{"compound": "3C-SiC", "space_group": "F-43m", "system": "Al on Si's site next to B on C's site, 3C polytype, charge -1, spin 1/2, about C3v symmetry, nucleus: Si with 4 C at 1.86 to 1.90 Å, 4.89 Å from the atom with the most spin, mean of 3 alike", "method": "DFT-HSE06", "remark": "the isotropic part lacks core polarization", "smallest-magnitude principal value of the ²⁹Si hyperfine tensor [MHz]": -4.85, "middle principal silicon-29 HFC value by magnitude [MHz]": -5.05, "largest-magnitude principal value of the ²⁹Si hyperfine tensor [MHz]": -9.00}